Simulation summary

A (100)-oriented slab of In5Ti2 (ca. 10 Å thick, outermost indium exchanged for cadmium) was studied in PBEsol, where its vacuum work function equals 4.0 eV.